DFT results

Formula	Space group	Case	Theory	Remark	Result
silylation channel of the gas-phase WOCl4 + SiHCl3 reaction leading to WO(SiCl3)Cl3 + HCl	-	-	CCSD(T)//ωB97X-D3(BJ)	not checked against measurements	reaction enthalpy ΔH_r (298 K) 69.5 kJ/mol
GeH4 on the α-cristobalite SiO2(101) facet with 4.9 Si–CH3 moieties per nm²	-	coverage 0.61 per nm², intact	r2SCAN+rVV10	not checked against measurements	adsorption energy (negative if bound) -0.17 eV
amorphous HfO2 with 6.7 OH per nm²	-	N atom (bonded to 2 C and Zr, and to Hf of the surface) of intact adsorbed Zr(NMe2)4, coverage 0.84 per nm²	r2SCAN ΔSCF on r2SCAN+rVV10 geometries	its lab check passed, but had no case like this; one small patch, and a learned potential made the glass; at best metastable, as a reacted form is lower; a bond of the surface opens	N 1s XPS binding energy referred to the vacuum level of the surface before adsorption and calibrated to a single measured peak 402.81 eV
6-atom Au cluster on CH3-covered Si(111) with full coverage of one CH3 on each top-layer Si atom	-	unreacted with the surface	r2SCAN+rVV10	this method missed its lab check	energy of the heaped or upright form less the flat-lying form 0.12 eV
amorphous InGaZnO4 with a low mass density of 5.53 g cm⁻³	-	O atom (bonded to 3 Ga; 2.50 Å from the defect) at an O vacancy holding one H (charge +1; as H on metal; the missing O was bonded to 3 Ga and 1 Zn; nearest metals Ga at 2.1 Å, Zn at 2.2 Å, Ga at 2.4 Å, Ga at 2.5 Å and Ga at 3.1 Å)	DFT-r2SCAN	such values missed their lab check; a learned potential made the glass; the structure isn't a minimum in HSE06	¹⁷O QCC (C_Q) 5.56 MHz; electric-field-gradient (EFG) asymmetry η 0.72
a-Si3N4 with an areal density of 4.3 per nm² for NH2 and 4.3 per nm² for NH	-	tricarbonyl(trimethylenemethane)ruthenium adsorbed on a full inhibitor layer of benzoic acid (bound by PhCOOH + NH2* → C7H5O2* + NH3; 4.3 per nm²), less one molecule per cell,, 1.16 nm² cell, gas at 10 Pa	transition-state theory on rev-vdW-DF2//r2SCAN+rVV10	not checked against measurements; one patch of a glass that a learned potential made; the slab has a lower form; with estimated vibrations	common logarithm of the fraction of sites occupied by the intact molecule at equilibrium at 250 °C, disregarding reactions -9.8
Ga-doped polar orthorhombic Hf0.5Zr0.5O2 (Pca2₁) with Ga on 6.25% of cation sites and charge-compensating vacancies on 1.56% of O sites	-	(111) film at 0% biaxial strain, one quasi-random Hf15Zr15Ga2O63 cell, single domain, axis 1 the long one and 3 along the polarization as counted from fluorite	r2SCAN+rVV10	not checked against measurements	stiffness tensor element c11 339 GPa; stiffness tensor element c22 392 GPa; stiffness tensor element c33 397 GPa; stiffness tensor element c23 133 GPa; stiffness tensor element c13 105 GPa; stiffness tensor element c12 135 GPa
HfO2 in the polar orthorhombic Pca2_1 structure with Al replacing 12.5% and Ti replacing 6.25% of the cations, charge-balanced by vacancies on 3.12% of the O sites	-	stress-free, one quasi-random Hf26Al4Ti2O62 cell, lowest unconstrained path found for polarization reversal in 32 formula units	HSE06 on r2SCAN+rVV10 geometries	not checked against measurements; the polar phase is strongly distorted; the path passes a structure below both polar states	energy barrier for polarization reversal 12.2 meV per formula unit
NbAs	I41md	free-standing 0.61 nm diameter [110] nanowire, 8 atoms per repeat, as Nb4As4	RPBE on rescaled r2SCAN geometries	partly reconstructed from the ideal cut	Fermi-level DOS per atom 0.323 states/(eV atom)
amorphous Si2N2O	-	reaction Si-N + NH3 → Si-NH2 + H-N of one molecule with one Si-N bond, at one 1.69 Å bond picked as typical, with the attacked Si bonded to 1 O and 3 N, and the leaving N to 3 Si at angles of 90° and 156° to the bond	PBE0-D3(BJ) on r2SCAN+rVV10 geometries	a learned potential made the glass; the attacked bond doesn't fully break; a higher saddle may lie on the way	calculated E_g(Γ) at the transition state 5.04 eV
a single Ir adatom at a B step (with a triangular microfacet), with Sb in every second site of its edge, of Ir(111)	-	-	DFT-PBEsol	the adatom is metastable, as it's lower once it enters or rearranges the surface; the added element's arrangement is assumed	energy at the lower step edge relative to the terrace -1.053 eV
InAs:Sn (F-43m, N_Sn = 6.6×10²⁰ cm⁻³, 3.7% of In sites)	-	periodic array of neutral dopants, at the undoped r2SCAN+rVV10 lattice, no spin-orbit coupling	LAK on r2SCAN geometries	the same calculation in HSE06 missed its lab check	ΔE_BM (pristine host, rigid-band model, equal electron density) 1.333 eV; m*_e,opt of the undoped host in the RBA at matched carrier density 0.253 m_0; unscreened free-carrier plasma energy from rigid filling of the undoped host's conduction bands to the same electron concentration 1.89 eV
the gas-phase abstraction SiH3N(CH3)2 + O → SiH2N(CH3)2 + OH	-	-	PW6B95-D3(BJ)//ωB97X-D3(BJ)	-	reaction enthalpy ΔH_r (298 K) -61.8 kJ/mol
decomposition of surface-bound AlHF to surface-bound AlF and hydrogen adatom on Rh(111)	-	-	optB88-vdW//rev-vdW-DF2	this method puts whole depositions too far uphill; a bond is so stretched that an adsorbate may be little more than its pieces	ΔE_rxn (species adsorbed separately) -0.06 eV
LiPtAl2	Fm-3m	r2SCAN structure	LAK + Boltzmann transport with a constant mean free path	not checked against measurements	Δρ_⊥/ρ_0 (orbital, averaged over three axes, Bλ = 100 T·nm) 0.53 %; Δρ_⊥/ρ_0 (orbital, averaged over three axes, Bλ = 1000 T·nm) 18 %; three-axis-averaged longitudinal orbital magnetoresistance at Bλ = 100 T·nm 0.44 %; three-axis-averaged longitudinal orbital magnetoresistance at Bλ = 1000 T·nm 15 %
YAl3N4	Cm	carbon-on-aluminum substitution (CAl), an ordered alloy, on the 2a site with 4 N neighbours at a mean 1.96 Å	DD-RSH-CAM	this method missed its lab check	(+1/-1) level relative to the valence band maximum 3.03 eV; (+1/-1) level's depth below the conduction band minimum 1.24 eV